Computed values

We ran LDA on ordered Mg0.125Hg0.875S0.5Se0.5 (No. 156) (remark: doubtful: it includes the strain energy of another functional's geometry) and found that its heat of formation is -0.37 eV atom⁻¹.
We ran r2SCAN on Pd4In3 intermetallic (No. 148) (ε_[1-100] = +1.5%, uniaxial) and found that its cell volume per atom is 17.2 A^3/atom.
We ran HSE06 on InAl6P7 (indium aluminum phosphide) (No. 160) (ε_[11-20] = +1%, uniaxial) and found that its average transverse strain is -0.252 %.
We ran CHGNet 0.3.0 (machine-learned potential) on PbSbNO2 (P4/mmm) and found that its single-crystal elastic constant C44 is 52.04 GPa, its Poisson's ratio (Hill) is 0.336, its longitudinal wave speed cL in a polycrystal is 5.188 km/s, its shear sound speed (polycrystalline) is 2.577 km/s and its Debye temperature derived from elastic moduli is 358.9 K.